First-principles data

| Formula | Space group | System | Functional | Remark | Result | observed |
|---|---|---|---|---|---|---|
| tetragonal Ca1 Ge2 Pd2 | #139 | Si replacing Ge, at a (001) biaxial strain of -1.5% (ordered structure's axes), site fraction 1/10 | DFT-PBE | - | density of states within about 0.4 eV of the Fermi energy 0.531 states/eV per atom | - |
| AlB2 | P6/mmm | Pb substituting for Al, 1 in 18 | LAK | - | density of states within about 0.4 eV of the Fermi energy 0.102 states/eV per atom | - |
| CoZrP2 | P4/nmm | - | DFT-r2SCAN | - | density of states within about 0.4 eV of the Fermi energy 0.573 states/eV per atom | - |
| δ-MoN | #186 | S replacing N (site 2 of 2), S doping level: 12.5% | rVV10 | - | density of states within about 0.4 eV of the Fermi energy 0.435 states/eV per atom | - |
| tetragonal Fe3 Ni2 | #123 | - | DFT (LDA) | - | density of states within about 0.4 eV of the Fermi energy 1.026 states/eV per atom; spin polarization around the Fermi energy -17.08 %; largest on-site spin moment 2.518 μ_B | Fe0.6Ni0.4 (alloy, Fm-3m): ordered moment 2.44 μB (polycrystal, for Fe, 298 K, disordered, neutron scattering) |
| tetragonal Fe1 In2 S4 | #141 | O replacing S, substituted fraction x = 1/16 | DFT (LDA) | - | density of states within about 0.4 eV of the Fermi energy 0.406 states/eV per atom; spin polarization around the Fermi energy -84.41 %; M_tot per cell 16 μ_B; largest on-site spin moment 3.371 μ_B | - |
| Au5CuSn6 | P-3m1 | neutral Sn vacancy (site 1 of 3), 36-atom cell | DFT-PBEsol | - | density of states within about 0.4 eV of the Fermi energy 0.360 states/eV per atom | - |
| hexagonal Pd₂Si | - | - | DFT-r2SCAN | - | density of states within about 0.4 eV of the Fermi energy 0.204 states/eV per atom | - |
| trigonal Ge11 Pb1 | #156 | - | DFT-r2SCAN | doubtful | density of states within about 0.4 eV of the Fermi energy 0.083 states/eV per atom | - |
| 1T-NiTe2 | P-3m1 | - | rev-vdW-DF2 | - | density of states within about 0.4 eV of the Fermi energy 0.544 states/eV per atom | - |
| trigonal Ge5 Si2 Sn1 | #156 | - | DFT-PBEsol | - | density of states within about 0.4 eV of the Fermi energy 0.096 states/eV per atom | - |
| tetragonal Ag3 Co3 Sb2 | #99 | Sn replacing Sb (13-fold site), Sn doping level: 25% | DFT-PBEsol | - | density of states within about 0.4 eV of the Fermi energy 0.889 states/eV per atom; spin polarization around the Fermi energy -44.87 %; M_tot per cell 7.505 μ_B; largest on-site spin moment 1.587 μ_B | - |
| tetragonal Hf1 N2 Zr1 | #123 | B replacing N (next to 2 Hf and 4 Zr), substituted fraction x = 1/16 | WC | - | density of states within about 0.4 eV of the Fermi energy 0.303 states/eV per atom | - |
| monoclinic Co1 Ni2 Ru1 Si8 | #10 | Al replacing Ni (site 2 of 2), substituted fraction x = 1/4 | DFT (LDA) | - | density of states within about 0.4 eV of the Fermi energy 0.326 states/eV per atom | - |
| trigonal Hf1 Se2 Te2 Zr1 | #156 | - | optB88-vdW | - | density of states within about 0.4 eV of the Fermi energy 0.181 states/eV per atom | - |
| cubic Ba1 Cr2 O6 Sr1 | #225 | - | DFT-PBEsol | doubtful | density of states within about 0.4 eV of the Fermi energy 0.553 states/eV per atom | - |
| trigonal C5 N1 Zr6 | #164 | neutral Zr vacancy (site 3 of 3), 36-atom supercell | LAK | - | density of states within about 0.4 eV of the Fermi energy 0.296 states/eV per atom | - |
| trigonal As2 Ga1 In2 Sb1 | #156 | Hg replacing Ga, substituted fraction x = 1/4 | r²SCAN+D4 | - | density of states within about 0.4 eV of the Fermi energy 0.135 states/eV per atom | - |
| tetragonal Al4 Cu1 Ti1 | #119 | neutral N at an interstitial site, 24-atom supercell | DFT-PBEsol | - | density of states within about 0.4 eV of the Fermi energy 0.461 states/eV per atom | - |
| trigonal Mo3 S7 Se1 V1 | #156 | Cr replacing Mo (site 3 of 3), Cr doping level: 11.1% | DFT (LDA) | - | density of states within about 0.4 eV of the Fermi energy 0.201 states/eV per atom; spin polarization around the Fermi energy -9.57 %; M_tot per cell 1.767 μ_B; largest on-site spin moment 0.674 μ_B | - |
| hexagonal Mo1 S4 Ti1 | #187 | N replacing S (next to 3 Ti), substituted fraction x = 1/16 | GFN1-xTB (tight binding) | doubtful: it relaxed to a cell whose proportions differ from the given one's by over 8% | density of states within about 0.4 eV of the Fermi energy 0.332 states/eV per atom | - |
| trigonal C3 Ta2 Zr1 | #164 | N replacing C (site 2 of 4), substituted fraction x = 1/18 | DFT-PBEsol | - | density of states within about 0.4 eV of the Fermi energy 0.281 states/eV per atom | - |
| GeSi2C2Sn | P3m1 | Bi substituting for Sn (site 2 of 2), 25% Bi | DFT-r2SCAN | doubtful | density of states within about 0.4 eV of the Fermi energy 0.147 states/eV per atom | - |
| tetragonal C1 Ge1 Si2 | #115 | B replacing C, B doping level: 25% | GFN1-xTB (tight binding) | - | density of states within about 0.4 eV of the Fermi energy 0.286 states/eV per atom | - |
| trigonal Li1 Se6 Ti3 | #164 | neutral N at an interstitial site, 30-atom supercell | rev-vdW-DF2 | doubtful | density of states within about 0.4 eV of the Fermi energy 0.328 states/eV per atom | - |
| trigonal O2 Ti1 Zr1 | #150 | - | WC | - | density of states within about 0.4 eV of the Fermi energy 0.176 states/eV per atom | - |
| monoclinic Ag2 Co2 Cu1 Ir7 | #6 | - | DFT-PBE | - | density of states within about 0.4 eV of the Fermi energy 1.019 states/eV per atom; spin polarization around the Fermi energy -0.46 %; largest on-site spin moment 1.539 μ_B | - |
| NbW3Te4Se4 | - | sheet | DFT-PBEsol | - | density of states within about 0.4 eV of the Fermi energy 0.511 states/eV per atom | - |
| Nb1 S4 Sn1 | - | atomically thin sheet | DFT (LDA) | - | density of states within about 0.4 eV of the Fermi energy 0.352 states/eV per atom | - |
| orthorhombic Nb1 O8 V3 | #21 | - | DFT-PBEsol | - | density of states within about 0.4 eV of the Fermi energy 0.593 states/eV per atom; spin polarization around the Fermi energy 94.11 %; largest on-site spin moment 1.300 μ_B | - |
| tetragonal Ge1 Si1 W1 | #107 | neutral Si-on-Ge antisite defect, 27-atom supercell | DFT-PBEsol | - | density of states within about 0.4 eV of the Fermi energy 0.208 states/eV per atom | - |
| tetragonal Fe1 Pb4 Pd1 | #97 | Cu replacing Fe, Cu doping level: 12.5% | DFT-PBEsol | - | density of states within about 0.4 eV of the Fermi energy 0.722 states/eV per atom; spin polarization around the Fermi energy -34.19 %; M_tot per cell 17.91 μ_B; largest on-site spin moment 2.671 μ_B | - |